First-principles data

Compound, Symmetry, Case, Functional, Remark, Result
silicon, -, "iridium substitutional (IrSi), charge -1, atom: Si with 3 Si at 2.33 Å and 1 Ir at 2.34 Å, 2.3 Å from the defect", HSE06 ΔSCF on r2SCAN geometries, such values missed their lab check; one k-point can split like atoms by about 0.3 eV; the frozen core may make Si's shifts 10 to 20% too large, core-level Si 2p binding-energy shift (relative to the perfect crystal) -1.05 eV
SiO2 with an underlying Si3N4 layer, -, Si atom (bonded to 4 N at 1.66 to 1.75 Å; 5.9 Å into the amorphous Si3N4 from the interface) in a stack, PBEsol ΔSCF on HSE06 geometries, atoms' shifts narrowly missed their lab check; one small model of the interface; the frozen core made Si's shifts 12% too large in test molecules, core-level Si 2p binding-energy shift (relative to the mean line inside the amorphous Si3N4) -0.35 eV; initial-state part of the Si 2p shift (relative to the mean line inside the amorphous Si3N4) -0.40 eV; final-state (screening) part of the Si 2p shift (relative to the mean line inside the amorphous Si3N4) 0.05 eV
SiO2 on Si(110), -, Si atom (bonded to 4 O at 1.58 to 1.74 Å; 2.3 Å from the defect's centre; 2.4 Å into the amorphous SiO2 from the interface) at interstitial H (charge +1; 1.3 Å into the amorphous SiO2 from the interface) in a stack, r2SCAN ΔSCF on HSE06 geometries, atoms' shifts narrowly missed their lab check; one small model of the interface; the frozen core made Si's shifts 12% too large in test molecules, core-level Si 2p binding-energy shift (relative to the same atom without the defect) 1.26 eV
model 2 of SiO2 on polar 4H-SiC surfaces, -, Si atom (bonded to 1 F at 1.59 Å and 3 C at 1.86 to 1.87 Å; bonded to the added F; 0.8 Å into the 4H-SiC from the interface at the Si face (0001) of 4H-SiC) at a Si dangling bond (backed by three C) with added F (charge 0; 0.1 Å into the 4H-SiC from the interface at the Si face (0001) of 4H-SiC) in a stack, HSE06 ΔSCF, atoms' shifts narrowly missed their lab check; one small model of the interface; the frozen core made Si's shifts 12% too large in test molecules, core-level Si 2p binding-energy shift (relative to the same atom without the defect) 0.96 eV
alpha-quartz silica, -, "sulfur–vacancy complex (SO–VO), charge 0, atom: Si with 2 O at 1.62 to 1.63 Å, 1 S at 2.09 Å and 1 Si at 2.39 Å, 1.3 Å from the defect", r2SCAN ΔSCF, such values missed their lab check; the frozen core may make Si's shifts 10 to 20% too large, core-level Si 2p binding-energy shift (relative to the perfect crystal) -1.07 eV; initial-state part of the Si 2p shift (relative to the perfect crystal) -0.25 eV; final-state (screening) part of the Si 2p shift (relative to the perfect crystal) -0.82 eV
4H-silicon carbide, P6_3mc, "boron–oxygen complex (BC–OC), 4H polytype, charge +1, on the C site with 4 Si at 1.89 Å and the C site with 4 Si at 1.88 to 1.90 Å, atom: Si with 2 C at 1.83 to 1.84 Å, 1 B at 1.85 Å and 1 O at 2.33 Å, 1.8 Å from the defect", PBEsol ΔSCF on r2SCAN geometries, such values missed their lab check; the frozen core may make Si's shifts 10 to 20% too large, core-level Si 2p binding-energy shift (relative to the same site in the perfect crystal) 0.32 eV; core-level Si 2p binding-energy shift (relative to the mean over Si's sites in the perfect crystal) 0.34 eV